At the PBEsol level, $\mathrm{Sn_{Fe}}$ in calcite-type FeBO$_3$ (No. 167) (on 1 of 8 sublattice sites) (remark: doubtful: the moment doesn't fit the electron count, so bands are partly filled on this k-mesh) shows a total spin moment per cell of 4.347 μ_B and a largest on-site spin moment of 3.830 μ_B. At the HSE06 level, $\mathrm{Ge_{In}}$ in hexagonal Nb$_4$InGaB$_2$ (No. 187) (on 1 of 4 sublattice sites) shows an electronic DOS in a window of about ±0.4 eV centered on the Fermi energy of 0.262 states/eV per atom. At the PBEsol level, the (110) facet of cubic Cs$_2$KInCl$_6$ (No. 225) (15.4 Å thick film) shows an E$_{vac}$ − E$_{VBM}$ of 6.6 eV. At the optB88-vdW level, a 2D sheet of triclinic InSe$_3$ (No. 1) (N = 2 layers) (remark: doubtful) shows an E$_{vac}$ − E$_{VBM}$ of 4.8 eV. At the PBEsol level, the (11-20) surface of Hf2PdNi3Al2 (P3m1) (8.2 Å film) shows a surface energy per unit area of 2.2 J/m². At the LDA level, neutral $\mathrm{v_{V}}$ in monoclinic PdV$_2$S$_2$Se$_4$ (No. 12) (27-site supercell) shows an electronic DOS in a window of about ±0.4 eV centered on the Fermi energy of 0.338 states/eV per atom. According to LDA, CdHg2SSeTe (Imm2) (remark: doubtful: it includes the strain energy of another functional's geometry) has a ΔE$_{mix}$ vs. Imm2 Cd$_3$SSeTe and Imm2 Hg$_3$SSeTe of -15.3 meV/atom. At the r2SCAN level, Ca2NBr (R-3m) shows a volume of 20 Å^3/atom. According to MACE-MPA-0 (machine-learned potential), neutral $\mathrm{La_{i}}$ in tetragonal LaHf$_2$Ir$_2$ (No. 139) (25-atom supercell, referenced to the pure elements) has a formation energy E$_f$ of 2.6 eV. According to r2SCAN+SOC, tetragonal CaZn$_2$GaSi (No. 119) has an electronic DOS in a window of about ±0.4 eV centered on the Fermi energy of 0.231 states/eV per atom. At the r2SCAN level, In substituting for Al in MoCo3Al2 (P4/mmm) (25% In) shows a lattice parameter a of 2.763 Å, a c of 9.662 Å, an average nearest-neighbor distance at the 8-coordinate dopant site of 2.561 Å and an atomic volume change ΔΩ/Ω$_0$ of 5.109 %. According to HSE06, the (100) facet of tetragonal Hf$_2$PdGe$_2$ (No. 127) (9.8 Å thick film) has a computed band-gap energy of 0.0 eV.